Crystal & Symmetry & Case & Functional & ΔE_f [eV] \\
\hline
Y5InSe4 & I4/m & neutral In antisite on the Y site (InY) (next to 2 In and 4 Se), 30-site supercell, all Δμ = 0 relative to the elemental phases & PBEsol & 2.51 \\